tetragonal PrTiO2S (P4/mmm)
functional: MACE-MPA-0 (machine-learned potential)
remark: not the ground state
bulk modulus: 143 GPa

antifluorite Rb2Te (Fm-3m)
functional: rev-vdW-DF2
bulk modulus: 13 GPa

4H-CdI2 (P63mc)
functional: DFT (LDA)
bulk modulus: 22 GPa
lab value: CdI2 (CdI2 type, P-3m1): bulk modulus = 18.04 GPa (298 K, isothermal, Hill average from single-crystal constants, Brillouin scattering)

cubic Mn (Im-3m)
functional: rev-vdW-DF2
bulk modulus: 237 GPa
lab value: Mn (I-43m): bulk modulus = 118 GPa (293 K)